DFT results

crystal; case; theory; remark; result
near-interfacial V_O in an amorphous La2O3/HfO2 bilayer, both layers amorphous; 0.4 Å deep in the a-La2O3 layer measured from interface 2, bonded to 1 Hf and 3 La; HSE06; "one site in one model; the glass itself may hold the carrier; this method missed its lab check; includes rebonding"; "charge transition level above the a-La2O3 VBM for +1 → 0, at the fixed geometry of the initial charge state 4.64 eV; relaxation energy after the vertical transition from charge +1 to 0 0.84 eV; charge transition level above the a-La2O3 VBM for 0 → +1, at the fixed geometry of the initial charge state 2.96 eV; relaxation energy after the vertical transition from charge 0 to +1 0.84 eV; ΔQ (+1/0) 6.6 amu^½ Å"
interstitial H near the a-La2O3/a-SiO2 interface; 5.3 Å inside a-La2O3 from interface 2, coordinated by 1 O (q = +1) or 3 La (q = -1); HSE06; "one site in one model; a metastable level; the H stays a proton, with its electrons on the stack's own atoms; not converged with the cell's size; this method missed its lab check; includes rebonding"; "charge transition level above the a-La2O3 VBM for 0 → +1, at the fixed geometry of the initial charge state 2.63 eV; relaxation energy after the vertical transition from charge 0 to +1 1.51 eV; ΔQ (+1/0) 24.1 amu^½ Å"